Compound  Symmetry  Case  Theory  Remark  Result
Ga₂AgCuV₄  #6  -  HSE12s  -  electronic density of states near the Fermi level (within about 0.4 eV) 0.390 states/eV per atom
NiHf₂Si₃  #69  Sn replacing Si (SnSi) (site 1 of 2), site fraction 1/18  N12  -  electronic density of states near the Fermi level (within about 0.4 eV) 0.280 states/eV per atom
ScGeSe  #129  Y replacing Sc (YSc), 12.5% Y-doped  LDA  doubtful  electronic density of states near the Fermi level (within about 0.4 eV) 0.399 states/eV per atom
Ag₃Sr₅  #69  neutral Ag self-interstitial (Agᵢ), supercell size: 32 atoms  AM05  -  electronic density of states near the Fermi level (within about 0.4 eV) 0.660 states/eV per atom
Cu₃Ti₄O₁₂  #204  W replacing Ti (WTi), site fraction 1/8  r²SCAN+SOC  -  electronic density of states near the Fermi level (within about 0.4 eV) 0.344 states/eV per atom
Al₂₆ScTi₉  #139  -  rVV10  -  electronic density of states near the Fermi level (within about 0.4 eV) 0.512 states/eV per atom
SnTiZr₂Te₈  #10  -  HISS  -  electronic density of states near the Fermi level (within about 0.4 eV) 0.261 states/eV per atom
Zn₃PdSr₄  #25  -  TM  -  electronic density of states near the Fermi level (within about 0.4 eV) 0.715 states/eV per atom
Pd9NiSn2  P4/mmm  Pb substituting for Sn, 1 in 4  r2SCAN  -  electronic density of states near the Fermi level (within about 0.4 eV) 0.770 states/eV per atom; spin polarization ratio near the Fermi energy -30.95 %
Al₆Au₃Co  #156  -  MS2  -  electronic density of states near the Fermi level (within about 0.4 eV) 0.239 states/eV per atom
CrTiHfSi₂  #65  -  LDA  -  electronic density of states near the Fermi level (within about 0.4 eV) 0.581 states/eV per atom
ScBaAs  #129  Pb replacing As (PbAs), site fraction 1/8  optB86b-vdW  -  electronic density of states near the Fermi level (within about 0.4 eV) 1.101 states/eV per atom
ZrHfCS  #164  neutral C self-interstitial (Cᵢ), supercell size: 32 atoms  r2SCAN  -  electronic density of states near the Fermi level (within about 0.4 eV) 0.240 states/eV per atom
Ti₄CaO₈  #166  -  AM05+U  -  electronic density of states near the Fermi level (within about 0.4 eV) 0.434 states/eV per atom
2H-TaS2  P63/mmc  Sn substituting for S, 6.25% Sn  optPBE-vdW  doubtful: the average over energy may be far from the value at the Fermi level itself, and can even change the other way  electronic density of states near the Fermi level (within about 0.4 eV) 0.501 states/eV per atom
Al₃CoMn₂  #123  Sn replacing Al (SnAl) (12-fold site), site fraction 1/12  OFR2  -  electronic density of states near the Fermi level (within about 0.4 eV) 0.450 states/eV per atom; spin polarization ratio near the Fermi energy -27.92 %; net spin magnetization integrated over the cell 18.7 Bohr magnetons; maximum site-projected spin moment 2.434 Bohr magnetons